Simulation summary

HSE06@PBE predicts that a sheet of In2Ga2Se3Te in Pm (1 layer) has a theoretical Eg (direct) of 1.814 eV.
HSE06@PBE predicts that a (001) slab of ordered Si0.5Ge0.5 in C2/m (6.7 Å layer with hydrogen surface passivation) has a theoretical Eg (direct) of 2.300 eV.